{"formula": "YSc2Pt9", "sg": "P4/mmm", "case": "Ta substituting for Sc, 1 in 4", "xc": "BEEF-vdW", "remark": "doubtful: it includes the strain energy of another functional's geometry", "substitution energy [eV]": 0.92}
{"formula": "Co4Fe3", "sg": "#139", "case": "v_Co[0] defect (14-fold site), 35-atom supercell, Fe-rich conditions", "xc": "PET-OMat-S (machine-learned potential)", "formation enthalpy [eV]": 1.41}
{"formula": "Ga5As2Sb3", "sg": "#119", "case": "(100) slab, t_film = 4.2 Å", "xc": "GAM", "computed minimum direct band gap [eV]": 0.832}
{"formula": "Sc3Si5", "sg": "#1", "xc": "LDA", "density of electronic states g(E) within roughly 0.4 eV on either side of the Fermi level [states/eV per atom]": 0.324}
{"formula": "FeNbTa2Zr2", "sg": "#12", "xc": "WC", "density of electronic states g(E) within roughly 0.4 eV on either side of the Fermi level [states/eV per atom]": 0.887}
{"formula": "HgCdZn2Te3Se", "sg": "#8", "xc": "HSE06", "energy of mixing ΔE_mix (reference states: Zn2CdHgSe4 and Zn2CdHgTe4, both in space group I-42m) [meV per atom]": 8.219}
{"formula": "Mn2CdBr6", "sg": "#12", "case": "2D form, 1-layer slab", "xc": "rev-vdW-DF2", "ΔE_f [eV per atom]": -0.94}
{"formula": "Ge6SSe3Te2", "sg": "#156", "case": "S_Se[0] defect (site 2 of 3), 36 atoms/cell", "xc": "HSE06", "computed widest DOS gap near the Fermi level E_F [eV]": 0.704, "computed HOMO-LUMO gap [eV]": 0.704}
{"formula": "Pb2CN2BrCl", "sg": "#8", "xc": "PBEsol", "V/N [A^3/atom]": 21.8}
{"formula": "zinc tin trioxide", "sg": "#155", "case": "Cu_i[0] defect, 40-atom host supercell, chemical potentials taken from the elemental phases", "xc": "r2SCAN", "formation enthalpy [eV]": 3.43}
{"formula": "platinum monosilicide", "sg": "#140", "case": "(100) slab, t_film = 8.2 Å", "xc": "r2SCAN", "density of electronic states g(E) within roughly 0.2 eV on either side of the Fermi level [states/eV per atom]": 0.366}
{"formula": "AlB2-type uranium diboride", "case": "C_i[0] defect, 36 atoms/cell", "xc": "r2SCAN", "largest atomic shift in the host crystal [angstrom]": 0.366}
{"formula": "CoCaNaH6", "sg": "#216", "case": "(110) slab, t_film = 4.9 Å", "xc": "HSEsol", "conduction band minimum below the vacuum level [eV]": 1.61}
{"formula": "manganese aluminum germanide", "sg": "#62", "case": "(100) slab, t_film = 9.3 Å", "xc": "PBEsol", "net magnetic moment μ [μB/atom]": 0.27}
{"formula": "CuRh3", "sg": "#12", "case": "v_Cu[0] defect, 32-atom supercell, Cu-rich conditions", "xc": "PBEsol", "formation enthalpy [eV]": 1.72}
{"formula": "NbAlC2", "sg": "#166", "case": "(11-20) slab, t_film = 6.2 Å", "xc": "r2SCAN", "IP [eV]": 4.27}
{"formula": "Fe2Mg", "sg": "#227", "xc": "PBEsol+DMFT", "largest persistent d-electron local moment in the paramagnet [μ_B]": 1.273, "instantaneous d-shell moment (maximum over sites) [μ_B]": 2.086}
{"formula": "PbAt2", "sg": "R-3m", "case": "sheet, 3 layers", "xc": "HISS+SOC", "IP [eV]": 5.49}
{"formula": "Ga2Cs2P2O", "sg": "#12", "xc": "WC", "harmonic mean of the directional hole effective masses [m_e]": 1.555}
{"formula": "RhFe4Ta", "sg": "#216", "case": "Ni_Fe defect, site fraction 1/16", "xc": "r2SCAN", "density of electronic states g(E) within roughly 0.4 eV on either side of the Fermi level [states/eV per atom]": 0.821, "spin polarisation in the vicinity of the Fermi level [%]": -36.61, "cell spin magnetic moment [μ_B]": 35.34, "largest single-site spin moment (m_max) [μ_B]": 2.452}
{"formula": "SnCu5", "sg": "#65", "xc": "r2SCAN+SOC", "density of electronic states g(E) within roughly 0.2 eV on either side of the Fermi level [states/eV per atom]": 0.279}
{"formula": "Zn2AlSbO6", "sg": "#146", "xc": "r2SCAN", "ΔE_f [eV per atom]": -2.02}
{"formula": "SnTi2HfS8", "sg": "#10", "case": "v_S[0] defect (next to 2 Sn and 1 Ti), 24-atom host supercell, chemical potentials taken from the elemental phases", "xc": "vdW-DF", "remark": "doubtful: it includes the strain energy of another functional's geometry", "formation enthalpy [eV]": 0.96}
{"formula": "Al7P2AsSb4", "sg": "#160", "case": "Ge_Sb defect (site 1 of 4), site fraction 1/16", "xc": "PBEsol", "remark": "doubtful: the moment doesn't fit the electron count, so bands are partly filled on this k-mesh", "computed widest DOS gap near the Fermi level E_F [eV]": 0.272, "computed HOMO-LUMO gap [eV]": 0.000}